amorphous InGaZnO_x (In/Ga/Zn molar ratio 2/3/1), O atom (bonded to 2 In and 1 Ga; 2.46 Å from the defect) at interstitial H (charge +1; as a hydroxyl; nearest metals In at 2.5 Å, In at 2.6 Å, In at 2.8 Å, In at 2.9 Å and Ga at 3.1 Å) | LAK on r²SCAN geometries (remark: such values missed their lab check; a learned potential made the glass) | ¹⁷O C_Q: 5.26 MHz